Calculated properties

At the r2SCAN with HSE06 band edges level, Co on Zn's site in MgZnO2 (Pmc21) (an ordered alloy) (remark: less sure for a partly filled d or f shell; the host's gap may be too narrow; this method missed its lab check) shows a double donor level (2+/+) above Ev of 0.34 eV, a double donor level (2+/+) below Ec of 3.53 eV, a donor level (+/0) above Ev of 1.86 eV and a donor level (+/0) below Ec of 2.00 eV.

At the r2SCAN+rVV10 level, a 2-atom antimony cluster on oxygen-covered Ru(0001) (1/4 monolayer, hcp hollows, 2×2) (lowest form found, unreacted with the surface) (remark: this method missed its lab check; rests on an intact structure that is metastable against reacting with the surface; the slab's magnetism may be an artefact) shows a binding energy per atom relative to isolated adatoms (positive = bound) of -0.14 eV, an E_detach (one atom to an isolated adatom) of -0.27 eV and an average binding energy per atom of the supported cluster, free-atom reference (positive = bound) of 3.99 eV.